r2SCAN gives CaCu5-type Ni<sub>5</sub>Y (21-30) a surface energy per unit area of 2.20 J/m².